First-principles data

r2SCAN+rVV10 with HSE06 band edges run on bilayer with GeBi2Te4 on top of CdPSe3 (remark: this method failed a lab check: barrier for holes) finished: hole barrier from the lower sheet into the upper = -0.880 eV
r2SCAN+rVV10 with HSE06 band edges run on bilayer with hafnium diselenide on top of MoTeSe (remark: this method failed a lab check: barrier for holes) finished: hole barrier from the lower sheet into the upper = 0.0944 eV
r2SCAN+rVV10 with HSE06 band edges run on bilayer with MoSSe on top of PtTeS (remark: this method failed a lab check: barrier for holes) finished: hole barrier from the lower sheet into the upper = -0.739 eV
r2SCAN+rVV10 with HSE06 band edges run on bilayer with hafnium disulfide on top of SnSb2Te4 (remark: unreliable, as it has next to no gap; this method failed a lab check: barrier for holes) finished: hole barrier from the lower sheet into the upper = 1.68 eV
r2SCAN+rVV10 with HSE06 band edges run on bilayer with Mo0.25W0.75Te2 on top of molybdenum ditelluride (remark: this method failed a lab check: barrier for holes) finished: hole barrier from the lower sheet into the upper = -0.270 eV
r2SCAN+rVV10 with HSE06 band edges run on bilayer with platinum diselenide on top of antimony telluride (remark: this method failed a lab check: barrier for holes) finished: hole barrier from the lower sheet into the upper = 0.572 eV
r2SCAN+rVV10 with HSE06 band edges run on SnS2 on PbI2 (remark: this method failed a lab check: barrier for holes) finished: hole barrier from the lower sheet into the upper = 0.582 eV
r2SCAN+rVV10 with HSE06 band edges run on PtSeTe on WS2 (remark: this method failed a lab check: barrier for holes) finished: hole barrier from the lower sheet into the upper = -0.954 eV
r2SCAN+rVV10 with HSE06 band edges run on bilayer with Mo0.25W0.75S2 on top of WSTe (remark: this method failed a lab check: barrier for holes) finished: hole barrier from the lower sheet into the upper = 1.29 eV
r2SCAN+rVV10 with HSE06 band edges run on bilayer with titanium nitride bromide on top of SiH (remark: unreliable, as it has next to no gap; this method failed a lab check: barrier for holes) finished: hole barrier from the lower sheet into the upper = 1.06 eV
r2SCAN+rVV10 with HSE06 band edges run on bilayer with zirconium triselenide on top of gallium selenide (remark: this method failed a lab check: barrier for holes) finished: hole barrier from the lower sheet into the upper = -0.568 eV
r2SCAN+rVV10 with HSE06 band edges run on bilayer with yttrium oxybromide on top of Mo0.5W0.5S2 (remark: this method failed a lab check: barrier for holes) finished: hole barrier from the lower sheet into the upper = 1.98 eV